Calculated properties

1. α-quartz silicon dioxide, Mg-F pair (Mg(Si)–F(i)), charge -2, spin 1/2, about C1 symmetry, nucleus: F with 1 Si at 1.77 Å and 1 Mg at 2.09 Å, part of the defect, 2.09 Å from the atom with the most spin: HSE06 (remark: in a test radical the isotropic part was over 25% off the all-electron value) smallest-magnitude principal value of the ¹⁹F hyperfine tensor -14.0 MHz, middle-magnitude ¹⁹F HFC tensor principal component -16.4 MHz, principal value of A(¹⁹F) with the largest magnitude 651 MHz, core-polarization contribution to the isotropic ¹⁹F hyperfine constant -154 MHz
2. diamond cubic Si in Fd-3m, interstitial C next to interstitial F, charge 0, spin 1/2, about Cs symmetry, nucleus: F with 1 Si at 1.66 Å, part of the defect, 2.7 Å from the atom with the most spin: HSE06 (remark: sensitive to the k-mesh; rough, as it's sensitive to the k-mesh; in a test radical the isotropic part was over 25% off the all-electron value) smallest-magnitude principal value of the ¹⁹F hyperfine tensor -5.18 MHz, middle-magnitude ¹⁹F HFC tensor principal component -9.60 MHz, principal value of A(¹⁹F) with the largest magnitude -9.69 MHz, core-polarization contribution to the isotropic ¹⁹F hyperfine constant 2.33 MHz
3. InGaZnO4 in P2/m, F on O's site next to interstitial F, Ga and Zn ordered in rows, charge +1, spin 1/2, on the O site with 2 Ga and 2 Zn at a mean 1.99 Å, about C1 symmetry, nucleus: F with 1 Ga at 1.91 Å and 2 Zn at 1.95 to 2.07 Å, part of the defect, 2.33 Å from the atom with the most spin: HSE06 (remark: in a test radical the isotropic part was over 25% off the all-electron value) smallest-magnitude principal value of the ¹⁹F hyperfine tensor -12.6 MHz, middle-magnitude ¹⁹F HFC tensor principal component -13.5 MHz, principal value of A(¹⁹F) with the largest magnitude 101 MHz, core-polarization contribution to the isotropic ¹⁹F hyperfine constant -24.5 MHz
4. monoclinic hafnia, F replacing O (F(O)), charge 0, spin 1/2, on the O site with 3 Hf at a mean 2.08 Å, about C1 symmetry, nucleus: F with 3 Hf at 2.18 to 2.26 Å and 1 O at 2.48 Å, part of the defect, 2.21 Å from the atom with the most spin: HSE06 (remark: in a test radical the isotropic part was over 25% off the all-electron value) smallest-magnitude principal value of the ¹⁹F hyperfine tensor 6.12 MHz, middle-magnitude ¹⁹F HFC tensor principal component 7.47 MHz, principal value of A(¹⁹F) with the largest magnitude 22.0 MHz, core-polarization contribution to the isotropic ¹⁹F hyperfine constant -1.71 MHz